Sn2Se3 (C2/m) by r2SCAN+rVV10 -> volume 26.9 A^3/atom
Cs2Mg2(SO4)3 (P213) by r2SCAN meta-GGA -> volume 13.8 A^3/atom
Ni8O9 (P-31m) by r2SCAN+U -> volume 9.4 A^3/atom
Li31Zr16N31 (P3m1) by r2SCAN meta-GGA -> volume 10.4 A^3/atom